Computed values

With hybrid DFT (HSE06), we obtain for tetragonal Co2 N1 Ni1 Zn1 [P4/mmm] a lowest ω_opt(Γ) (< 0 if imaginary) of 128.7 cm^-1.
With DFT (r2SCAN), we obtain for rhombohedral barium bismuthate (remark: doubtful: two programs disagree under PBEsol) a min. Ba–1NN distance of 2.728 Å and a longest Ba–X distance (X = first-shell neighbor) of 2.728 Å.
With r²SCAN+D3(BJ), we obtain for SrIn2 [Imma] a density of electronic states g(E) within roughly 0.4 eV on either side of the Fermi level of 0.345 states/eV per atom.
With DFT (r2SCAN), we obtain for rhombohedral lanthanum sesquiselenide (La2Se3) [R-3c] a lowest ω_opt(Γ) (< 0 if imaginary) of 51.85 cm^-1, a lattice thermal conductivity (κxx + κyy + κzz)/3 at 300 K of 2.109 W/(m K), a phonon thermal conductivity perpendicular to the c-axis at 300 K of 2.024 W/(m K), a lattice thermal conductivity κL along c at 300 K of 2.280 W/(m K) and a Tr(κL)/3 at 300 K with zero isotopic mass variance of 2.123 W/(m K).
With PET-OMat-S (machine-learned potential), we obtain for tetragonal ordered Li0.5Na0.5Al0.5Ga0.5S2 [I-4] a volume per atom of 22.1 Å^3/atom.
With DFT (PBEsol), we obtain for La2GdPb9 [P-3m1] a crystallographic density Dx of 11.09 g cm⁻³, an average nearest-neighbor distance ⟨dNN⟩ of 3.405 Å, an a of 6.873 Å, a c-axis length of 8.417 Å, a mean interatomic distance between gadolinium and its 12 nearest neighbouring atoms of 3.417 Å and a mean interatomic distance between lanthanum and its 12 nearest neighbouring atoms of 3.447 Å.
With DFT (PBEsol), we obtain for hexagonal ordered LiSrP0.5As0.5 [P-6m2] a lowest ω_opt(Γ) (< 0 if imaginary) of 92.52 cm^-1, an average high-frequency dielectric constant of 8.693 and a n∞ (orientational average) of 2.949.
Calculations on WRuIr2 [Cmcm] with DFT (r2SCAN) yield a density of electronic states g(E) within roughly 0.2 eV on either side of the Fermi level of 0.386 states/eV per atom, an isotropic shear modulus μ (Hill approximation) of 223.6 GPa, an aggregate Young's modulus Y (VRH) of 558.4 GPa, a Poisson's ratio from the Hill-averaged bulk and shear moduli of 0.249, an aggregate compressional wave velocity VP of 5.860 km/s and a S-wave velocity of the polycrystalline material of 3.389 km/s.
With DFT (PBEsol), we obtain for orthorhombic Co5 Ir1 Ti2 [Amm2] (remark: without LO-TO splitting) a highest optical phonon frequency at Γ of 290 cm^-1.
With PET-OMat-S (machine-learned potential), we obtain for tetragonal Al2 Cu1 Li1 Se4 [I-42m] a lowest ω_opt(Γ) (< 0 if imaginary) of 74.76 cm^-1.
With hybrid DFT (HSE06), we obtain for orthorhombic Al4 Cu3 Rh1 [Cmmm] a theoretical Eg of 0.00 eV.
Calculations on TiNbMoGe [P4mm] with PET-OMat-S (machine-learned potential) yield a formation energy from the elements of -0.33 eV/atom.